Task: estimate the r²SCAN+rVV10 result for the band of the umbrella of CH3 bonded to Si (2 modes per cell) at the reacting site before the step O-H* + O-SiMe2(NMe2)* → (O)2SiMe2* + HNMe2 (earlier: SiMe2(NMe2)2 binds at O-H and loses NMe2 as HNMe2) on hydroxylated α-Al2O3(0001), with 15.3 bridging OH per nm² (1.4 nm² cell) (remark: such values missed their lab check in r2SCAN+rVV10).
Answer: harmonic wavenumber of the band's lowest mode 1242 cm-1 and harmonic wavenumber of the band's highest mode 1254 cm-1